DFT results

- tetragonal SnWV (space group I4/mmm), (1 0 1)-oriented surface, film thickness 12.5 Å: DFT (PBEsol) density of states within about 0.2 eV of the Fermi level 0.960 states/eV per atom
- monoclinic InCdCsP₂ (space group C2/m): DFT (PBEsol) computed smallest direct gap 0.652 eV